First-principles data

AgCu [R-3m] was studied in WC, where its resistivity times mean free path, ρλ (in the basal plane) equals 7.653 10⁻¹⁶ Ω m² and its resistivity times mean free path, ρλ (along c) equals 7.900 10⁻¹⁶ Ω m².

Within DFT (PBEsol), tetragonal RhPtNi₂Ge₂ [P4mm] is found to have a resistivity times mean free path, ρλ (in the basal plane) of 16.34 10⁻¹⁶ Ω m², a resistivity times mean free path, ρλ (along c) of 15.83 10⁻¹⁶ Ω m², a Poisson's ratio (Hill average) of 0.373, a longitudinal speed of sound in a polycrystal of 4.984 km/s, a transverse speed of sound in a polycrystal of 2.243 km/s and an elastic Debye temperature of 319.6 K.

Within DFT (PBEsol), SrZn2GaGe [I4mm] is found to have a resistivity times mean free path, ρλ (in the basal plane) of 15.72 10⁻¹⁶ Ω m², a resistivity times mean free path, ρλ (along c) of 26.79 10⁻¹⁶ Ω m², a Poisson's ratio (Hill average) of 0.213, a longitudinal speed of sound in a polycrystal of 4.474 km/s, a transverse speed of sound in a polycrystal of 2.700 km/s and an elastic Debye temperature of 330.0 K.

hexagonal LaCuSb [P6̄m2] (fixed LaPtSb cell) was studied in BEEF-vdW, where its resistivity times mean free path, ρλ (in the basal plane) equals 17.88 10⁻¹⁶ Ω m² and its resistivity times mean free path, ρλ (along c) equals 14.71 10⁻¹⁶ Ω m².

Within DFT (PBEsol), Ta2Ge [I4/mmm] is found to have a resistivity times mean free path, ρλ (in the basal plane) of 14.40 10⁻¹⁶ Ω m² and a resistivity times mean free path, ρλ (along c) of 9.177 10⁻¹⁶ Ω m².

tetragonal MgZrRuAg [P4mm] was studied in r2SCAN meta-GGA, where its resistivity times mean free path, ρλ (in the basal plane) equals 19.76 10⁻¹⁶ Ω m² and its resistivity times mean free path, ρλ (along c) equals 11.12 10⁻¹⁶ Ω m².

LaNiCu2 [R-3m] (on the lattice of SrNiCu2) was studied in r2SCAN meta-GGA, where its resistivity times mean free path, ρλ (in the basal plane) equals 11.45 10⁻¹⁶ Ω m² and its resistivity times mean free path, ρλ (along c) equals 17.02 10⁻¹⁶ Ω m².

tetragonal MoRuCu [I4mm] was studied in DFT (PBEsol), where its resistivity times mean free path, ρλ (in the basal plane) equals 9.796 10⁻¹⁶ Ω m² and its resistivity times mean free path, ρλ (along c) equals 13.77 10⁻¹⁶ Ω m².

tetragonal La₄SnP [P4/mmm] was studied in DFT (PBEsol), where its resistivity times mean free path, ρλ (in the basal plane) equals 20.07 10⁻¹⁶ Ω m², its resistivity times mean free path, ρλ (along c) equals 22.68 10⁻¹⁶ Ω m², its Poisson's ratio (Hill average) equals 0.409, its longitudinal speed of sound in a polycrystal equals 3.324 km/s, its transverse speed of sound in a polycrystal equals 1.301 km/s and its elastic Debye temperature equals 139.0 K.

tetragonal Hf₂TiTaN [P4/mmm] was studied in DFT (PBEsol), where its resistivity times mean free path, ρλ (in the basal plane) equals 10.66 10⁻¹⁶ Ω m², its resistivity times mean free path, ρλ (along c) equals 11.67 10⁻¹⁶ Ω m², its Poisson's ratio (Hill average) equals 0.271, its longitudinal speed of sound in a polycrystal equals 5.029 km/s, its transverse speed of sound in a polycrystal equals 2.820 km/s and its elastic Debye temperature equals 370.3 K.

Within AM05, hcp Mg [P63/mmc] is found to have a resistivity times mean free path, ρλ (in the basal plane) of 9.710 10⁻¹⁶ Ω m² and a resistivity times mean free path, ρλ (along c) of 9.165 10⁻¹⁶ Ω m².

ZrZn2Si [P4/mmm] was studied in vdW-DF2, where its resistivity times mean free path, ρλ (in the basal plane) equals 11.41 10⁻¹⁶ Ω m² and its resistivity times mean free path, ρλ (along c) equals 14.66 10⁻¹⁶ Ω m².

tetragonal NbWRhAl [P4mm] was studied in r2SCAN meta-GGA, where its resistivity times mean free path, ρλ (in the basal plane) equals 9.350 10⁻¹⁶ Ω m² and its resistivity times mean free path, ρλ (along c) equals 18.27 10⁻¹⁶ Ω m².

Within DFT (PBEsol), hexagonal Ni₃SbSn₂ [P6/mmm] is found to have a resistivity times mean free path, ρλ (in the basal plane) of 11.47 10⁻¹⁶ Ω m², a resistivity times mean free path, ρλ (along c) of 8.521 10⁻¹⁶ Ω m², a Poisson's ratio (Hill average) of 0.311, a longitudinal speed of sound in a polycrystal of 4.789 km/s, a transverse speed of sound in a polycrystal of 2.507 km/s and an elastic Debye temperature of 325.6 K.

rhombohedral HfTi₂C₂ [R3̄m] was studied in DFT (PBEsol), where its resistivity times mean free path, ρλ (in the basal plane) equals 14.97 10⁻¹⁶ Ω m², its resistivity times mean free path, ρλ (along c) equals 27.39 10⁻¹⁶ Ω m² and its Poisson's ratio (Hill average) equals 0.305.

tetragonal ZnZr₂Sn [I4/mmm] (fixed MgZr₂Sn cell) was studied in r2SCAN meta-GGA, where its resistivity times mean free path, ρλ (in the basal plane) equals 11.96 10⁻¹⁶ Ω m² and its resistivity times mean free path, ρλ (along c) equals 18.34 10⁻¹⁶ Ω m².